the gas-phase reaction Sn(OiPr)4 + H2S → Sn(OiPr)3(SH) + iPrOH | transition-state theory on ωB97M-V//PBE0-D3(BJ) (remark: not checked against measurements; the barrier from the reactants' complex may be much higher) | decadic logarithm of the rate per molecule (s⁻¹) at T = 200 °C with 100 Pa of the co-reactant 1.6 | decadic logarithm of the rate per molecule (s⁻¹) at T = 300 °C with 100 Pa of the co-reactant 1.8 | decadic logarithm of the rate per molecule (s⁻¹) at T = 400 °C with 100 Pa of the co-reactant 2.0
SiFI* on the Ni-terminated δ-Ni2Si(100) surface (axes b < a < c) | r2SCAN+rVV10//rev-vdW-DF2 (remark: the same calculation in rev-vdW-DF2 missed its lab check; an adsorbate has partly split) | E_form using HF, SiH4, HI and H2 gases as references -4.01 eV
zinc blende ZnS (No. 216), antisite S on the Zn sublattice, charge -1, C1 symmetry, atom: the defect's S, with 1 S as neighbours | r2SCAN meta-GGA (remark: may depend on the cell's size and k-points) | on-site IFC along the stiffest principal axis (rest of the lattice fixed) 12.4 eV/Å² | second-largest eigenvalue of the single-atom Hessian (all other atoms frozen) 3.66 eV/Å² | on-site IFC (softest axis, other atoms fixed) 1.03 eV/Å²
gaseous trimethyl(pyrrolidino)silane (SiMe3(NC4H8)), C atom (bonded to 3 H and Si; one of 3 alike), isolated molecule | r2SCAN ΔSCF on r2SCAN+rVV10 geometries | EB(C 1s) (E_vac = 0, calibrated to one experimental line) 289.58 eV | C 1s BE shift from C with 4 bonded H neighbors in CH4 vapor -1.26 eV | C 1s BE shift, initial-state part (reference: C bonded to 4 H in gas-phase CH4) -0.33 eV | final-state contribution to the C 1s core-level shift relative to C bonded to 4 H in gas-phase CH4 -0.93 eV
gaseous SeCl(NHMe)⁺, doublet, cation of: chloro(methylamido)selenium | ωB97X-D3(BJ) | zero-point energy 1.514 eV | lowest harmonic vibrational frequency 73 cm^-1 | harmonic wavenumber of the highest-frequency mode 3566 cm^-1
β-Si3N4(0001) with 6.0 OH and 6.0 NH per nm², after replacing 4.0 OH per nm² by F, reaction OH(surface) + HF(g) → F(surface) + H2O(g), 1.50 nm² cell | HSE06//r2SCAN+rVV10 (remark: not checked against measurements; the starting surface has a lower form) | mean ΔE_rxn from zero up to this coverage -0.41 eV | average reaction energy from 2.0 per nm² to this coverage -0.41 eV
wurtzite GaN doped with 50% Sc on the cation sites, with the dopants aligned in continuous columns along the c axis, fully relaxed Ga24Sc24N48 supercell, single-domain | r2SCAN meta-GGA (remark: not checked against measurements) | piezoelectric constant e33 2.20 C/m² | piezoelectric constant e31 -0.55 C/m² | piezoelectric constant e15 -0.19 C/m² | effective e31 of a clamped film -2.08 C/m²
reaction Ti(N(CH3)2)2Cl2(g) + 3 Al(CH3)3(g) → Al3Ti(s) + 2 CH3NCH2(g) + 9/2 C2H6(g) + 2 HCl(g) | r2SCAN+rVV10//rev-vdW-DF2 (remark: this method missed its lab check, putting depositions too far uphill) | reaction energy (electronic) 1.98 eV | thermodynamic driving force as ΔG of reaction at 200 °C, each gas at 1 bar 0.20 eV | thermodynamic driving force as ΔG of reaction at 300 °C, each gas at 1 bar -0.17 eV | thermodynamic driving force as ΔG of reaction at 400 °C, each gas at 1 bar -0.52 eV
cubic Ru1 Si1 (No. 221), 0.2 atomic percent excess ruthenium | RPBE + dilute-defect thermodynamics (remark: the same calculation in r2SCAN missed its lab check on diffusion in compounds) | Q_eff (E_f + Em) for diffusion via Ru vacancies at 300 °C 4.97 eV | Q_eff (E_f + Em) for diffusion via Si vacancies at 300 °C 1.77 eV | effective activation energy for diffusion via the Ru antisite-vacancy pair at 300 °C (formation + migration) 4.45 eV | Q_eff for diffusion via divacancies at 300 °C, E_f + Em 3.72 eV
cubic W (No. 229), under [110] uniaxial tensile stress | RPBE (remark: the same calculation in r2SCAN missed its lab check; in r2SCAN an instability sets in before the peak) | ideal tensile strength (first maximum of the true stress) 48.0 GPa
orthorhombic As1 Ga2 Rh5 (No. 55), after r2SCAN structural relaxation, unit cell with c < a < b | r2SCAN with spin–orbit coupling + Boltzmann transport with a constant mean free path (remark: the same calculation in r2SCAN missed its lab check) | ordinary RH at 295 K (H ∥ a, low-field limit, negative if electron-like) 0.565 ×10⁻¹⁰ m³/C | ordinary low-field Hall coefficient RH for B ∥ b at 295 K (negative for electrons) 0.604 ×10⁻¹⁰ m³/C | RH (ordinary, B → 0, B ∥ c, T = 295 K, negative if electron-like) 1.18 ×10⁻¹⁰ m³/C | directionally averaged low-field Hall coefficient R0 at T = 295 K 0.784 ×10⁻¹⁰ m³/C
amorphous 2:3:1 indium-gallium-zinc oxide, In atom (bonded to 5 O; 3.90 Å from the defect) at an O vacancy holding one H (charge -1; as H on metal; the missing O was bonded to 1 In and 2 Ga; nearest metals Ga at 1.8 Å, Ga at 1.8 Å, In at 2.1 Å, Ga at 3.6 Å and Ga at 3.6 Å) | r2SCAN meta-GGA (remark: such values missed their lab check, which had only other elements; a learned potential made the glass; it may ionize in a larger cell; metals trap two of the electrons, and in HSE06 such forms are almost never as stable as charge +1) | ¹¹⁵In NMR quadrupolar coupling parameter C_Q -144 MHz | quadrupolar asymmetry 0.71
wurtzite AlN (P63mc), Sb on N's site, charge 0, atom: Al with 4 N at 1.92 to 1.94 Å, 3.1 Å from the defect | r2SCAN meta-GGA | ground-state partial charge on aluminum from Bader analysis 2.40 e | change in Al Bader charge relative to the perfect crystal 0.00 e
amorphous InGaO_x (In/Ga = 1/1), O atom (bonded to 1 In and 2 Ga; 2.62 Å from the defect) at interstitial H (charge -1; as a hydroxyl; nearest metals Ga at 2.5 Å, Ga at 2.5 Å, Ga at 2.5 Å, In at 2.5 Å and Ga at 3.1 Å) | LAK on r2SCAN geometries (remark: such values missed their lab check; a learned potential made the glass; metals trap two of the electrons, and in HSE06 such forms are almost never as stable as charge +1; includes a lasting rearrangement of the glass) | C_Q(¹⁷O) 2.97 MHz
C2H2/HfSi(210) adsorption system (Si-terminated surface, crystal axes chosen so that b < c < a) | optB88-vdW//rev-vdW-DF2 (remark: the same calculation in rev-vdW-DF2 missed its lab check on binding energies) | adsorption free energy in the harmonic approximation at 200 °C and 10 Pa -1.02 eV | adsorption free energy in the harmonic approximation at 300 °C and 10 Pa -0.76 eV | adsorption free energy in the harmonic approximation at 400 °C and 10 Pa -0.50 eV
amorphous SiO2 with a free OH surface concentration of 1.4 × 10¹⁴ cm⁻², one impact of a neutral 5 eV H atom, incidence: normal, impact parameters: 0.34 Å (O, 0.6 Å deep) and 1.46 Å (Si, 1.2 Å deep), slab temperature: 0 K, depth origin: topmost host atom, positive downward | r2SCAN molecular dynamics (remark: one trajectory, not a mean; a learned potential made the glass) | E_kin,proj(t = 12.4 fs) 3.83 eV | E_kin,proj(t = 14.7 fs) 4.04 eV | E_kin,proj(t = 17 fs) 4.04 eV | E_kin,proj(t = 19.3 fs) 4.03 eV